First-principles data

near-interface Ge dangling bond backed by three Ge, GeO2 on Ge(001), 1.5 Å into the Ge from interface 2, total charge +1, reaction: Ge-H → bare Ge + H in a nearby bond / HSE06 + transition-state theory with a kT/h prefactor (remark: one path at one site in one model; more than one step, with one saddle converged; the products have a lower arrangement; a carrier stays in the bands, so the reacting atoms have another charge; not checked against measurements) / decadic logarithm of the ZPVE-corrected rate constant of the reverse reaction in s⁻¹ at 125 °C: 7.2 / decadic logarithm of the ZPVE-corrected rate constant of the reverse reaction in s⁻¹ at 400 °C: 9.8
normal O site near the interface of an amorphous Al2O3 film on amorphous InGa3Zn2O8, 3.1 Å into the amorphous Al2O3 from interface 2, total charge +1, reaction: O-H → H on another O, sought towards the channel's middle / r2SCAN + transition-state theory with a kT/h prefactor (remark: one path at one site in one model; not checked against measurements) / decadic logarithm of the ZPVE-corrected rate constant of the reverse reaction in s⁻¹ at 125 °C: 11.0 / decadic logarithm of the ZPVE-corrected rate constant of the reverse reaction in s⁻¹ at 400 °C: 12.0
Si(110) surface covered with SiO2, Si dangling bond (backed by three Si, a centre of the Pb family) near the interface, 0.9 Å into the Si from interface 1, total charge 0, reaction: Si• + HCl → Si-Cl + H / HSE06 + transition-state theory with a kT/h prefactor (remark: one path at one site in one model; the released atom ends up bonded, not free; not checked against measurements) / decadic logarithm of the ZPVE-corrected rate constant of the reverse reaction in s⁻¹ at 125 °C: -0.8 / decadic logarithm of the ZPVE-corrected rate constant of the reverse reaction in s⁻¹ at 400 °C: 5.0
three-coordinated Si bonded to one Ge, one O and one Si near the interface of HfO2/SiO2 on Si0.75Ge0.25(001) biaxially strained to Si, 0.6 Å into the Si0.75Ge0.25 from interface 1, the upper (001) face of Si0.75Ge0.25 against SiO2, total charge 0, reaction: Si-F + H2O → Si-OH + HF / HSE06 + transition-state theory with a kT/h prefactor (remark: one path at one site in one model; more than one step, with one saddle converged; not checked against measurements) / decadic logarithm of the ZPVE-corrected rate constant of the reverse reaction in s⁻¹ at 125 °C: -4.8 / decadic logarithm of the ZPVE-corrected rate constant of the reverse reaction in s⁻¹ at 400 °C: 2.7
•Si≡SiO2 dangling-bond center close to the interface between SiO2 and (110)-oriented Si0.75Ge0.25 biaxially strained to Si, 1.4 Å into the amorphous SiO2 from interface 1, total charge -1, reaction: Si-H + H in a bond of the channel → bare Si + H2 / r2SCAN + transition-state theory with a kT/h prefactor (remark: one path at one site in one model; the bonds that change differ from those named; the products have a lower arrangement; the same calculation in HSE06 missed its lab check) / decadic logarithm of the ZPVE-corrected rate constant of the reverse reaction in s⁻¹ at 125 °C: 6.5 / decadic logarithm of the ZPVE-corrected rate constant of the reverse reaction in s⁻¹ at 400 °C: 9.3
near-interface N dangling bond back-bonded to three Ga atoms in SiO2/GaN(1-100), 0.8 Å into the GaN from interface 1, total charge 0, reaction: N• + H2 → N-H + H / RPBE + transition-state theory with a kT/h prefactor (remark: one path at one site in one model; the products have a lower arrangement; not checked against measurements) / decadic logarithm of the ZPVE-corrected rate constant of the reverse reaction in s⁻¹ at 125 °C: 9.2 / decadic logarithm of the ZPVE-corrected rate constant of the reverse reaction in s⁻¹ at 400 °C: 10.9
•N≡Ga3 center near the Si3N4 interface with polar GaN surfaces, 0.9 Å into the GaN from interface 2, the N face, (000-1), of GaN against Si3N4, total charge 0, reaction: N• + H2 → N-H + H / r2SCAN+rVV10 + transition-state theory with a kT/h prefactor (remark: one path at one site in one model; the released atom ends up bonded, not free; not checked against measurements) / decadic logarithm of the ZPVE-corrected rate constant of the reverse reaction in s⁻¹ at 125 °C: 1.0 / decadic logarithm of the ZPVE-corrected rate constant of the reverse reaction in s⁻¹ at 400 °C: 6.1
a Si dangling bond (backed by two C and one N) near the interface of nitrided SiO2 on 4H-SiC(11-20), 0.6 Å into the 4H-SiC from interface 1, total charge 0, reaction: Si-H → bare Si + H on a nearby anion / r2SCAN + transition-state theory with a kT/h prefactor (remark: one path at one site in one model; the products have a lower arrangement; the same calculation in HSE06 missed its lab check) / decadic logarithm of the ZPVE-corrected rate constant of the reverse reaction in s⁻¹ at 125 °C: 6.6 / decadic logarithm of the ZPVE-corrected rate constant of the reverse reaction in s⁻¹ at 400 °C: 9.4
an O vacancy near the interface of amorphous Al2O3 on amorphous InGaZn4O7, 2.6 Å into the amorphous InGaZn4O7 from interface 2, total charge +1, reaction: H in the O vacancy → the vacancy + H on a nearby anion / r2SCAN + transition-state theory with a kT/h prefactor (remark: one path at one site in one model; the products have a lower arrangement; not checked against measurements) / decadic logarithm of the ZPVE-corrected rate constant of the reverse reaction in s⁻¹ at 125 °C: 9.4 / decadic logarithm of the ZPVE-corrected rate constant of the reverse reaction in s⁻¹ at 400 °C: 11.1
Si dangling bond (three Si back bonds) near the interface of HfO2/SiO2/Si(001), 0.4 Å into the Si from interface 1, the upper (001) face of Si against SiO2, total charge +1, reaction: Si-H → bare Si + H in a nearby bond / HISS + transition-state theory with a kT/h prefactor (remark: one path at one site in one model; the products have a lower arrangement; the same calculation in HSE06 missed its lab check) / decadic logarithm of the ZPVE-corrected rate constant of the reverse reaction in s⁻¹ at 125 °C: 3.8 / decadic logarithm of the ZPVE-corrected rate constant of the reverse reaction in s⁻¹ at 400 °C: 7.7
O vacancy near the amorphous HfO2/amorphous In2O3 interface, 1.6 Å into the amorphous In2O3 from interface 2, total charge +1, reaction: H in the O vacancy → the vacancy + H on a nearby anion / r2SCAN + transition-state theory with a kT/h prefactor (remark: one path at one site in one model; may include a change elsewhere in the stack; the products have a lower arrangement; not checked against measurements) / decadic logarithm of the ZPVE-corrected rate constant of the reverse reaction in s⁻¹ at 125 °C: 7.5 / decadic logarithm of the ZPVE-corrected rate constant of the reverse reaction in s⁻¹ at 400 °C: 9.9
unsaturated As bond with As, Ga and In back-bonds, one each, near the interface of Al2O3 on As-terminated In0.5Ga0.5As(001), 1.3 Å into the In0.5Ga0.5As from interface 1, the upper As-terminated (001) face of In0.5Ga0.5As against Al2O3, total charge 0, reaction: As• + H2O → As-OH + H / r2SCAN+rVV10 + transition-state theory with a kT/h prefactor (remark: one path at one site in one model; the released atom ends up bonded, not free; an end point may not be fully relaxed; more than one step, with one saddle converged; not checked against measurements) / decadic logarithm of the ZPVE-corrected rate constant of the reverse reaction in s⁻¹ at 125 °C: 9.6 / decadic logarithm of the ZPVE-corrected rate constant of the reverse reaction in s⁻¹ at 400 °C: 11.2
Si(001) surface covered with Si2N2O, Si dangling bond (backed by three Si, a centre of the Pb family) near the interface, 0.8 Å into the Si from interface 1, total charge 0, reaction: Si-H + HF → Si-F + H2 / RPBE + transition-state theory with a kT/h prefactor (remark: one path at one site in one model; an end point may not be fully relaxed; not checked against measurements) / decadic logarithm of the ZPVE-corrected rate constant of the reverse reaction in s⁻¹ at 125 °C: 0.1 / decadic logarithm of the ZPVE-corrected rate constant of the reverse reaction in s⁻¹ at 400 °C: 5.6
an O vacancy near the interface of amorphous HfO2 on amorphous Al2O3, 1.9 Å into the amorphous HfO2 from interface 1, total charge 0, reaction: the O vacancy + H2 → 2 H on its cations / r2SCAN+rVV10 + transition-state theory with a kT/h prefactor (remark: one path at one site in one model; not checked against measurements) / decadic logarithm of the ZPVE-corrected rate constant of the reverse reaction in s⁻¹ at 125 °C: -4.4 / decadic logarithm of the ZPVE-corrected rate constant of the reverse reaction in s⁻¹ at 400 °C: 2.9
N vacancy near the interface of Al0.25Ga0.75N strained in-plane to the GaN(0001) lattice, 1.0 Å into the Al0.25Ga0.75N from interface 1, the Ga face, (0001), of GaN against Al0.25Ga0.75N, total charge +2, reaction: H in the N vacancy → the vacancy + H on a nearby anion / HSE06 + transition-state theory with a kT/h prefactor (remark: one path at one site in one model; the products have a lower arrangement; not checked against measurements) / decadic logarithm of the ZPVE-corrected rate constant of the reverse reaction in s⁻¹ at 125 °C: 3.7 / decadic logarithm of the ZPVE-corrected rate constant of the reverse reaction in s⁻¹ at 400 °C: 7.7
model 2 of the a-SiO2/a-InGaZnO4 interface with a nearby oxygen vacancy, 1.8 Å into the amorphous SiO2 from interface 1, total charge 0, reaction: Si-Si + HF → Si-F + H-Si / r2SCAN+rVV10 + transition-state theory with a kT/h prefactor (remark: one path at one site in one model; may include a change elsewhere in the stack; not checked against measurements) / decadic logarithm of the ZPVE-corrected rate constant of the reverse reaction in s⁻¹ at 125 °C: -35.1 / decadic logarithm of the ZPVE-corrected rate constant of the reverse reaction in s⁻¹ at 400 °C: -15.2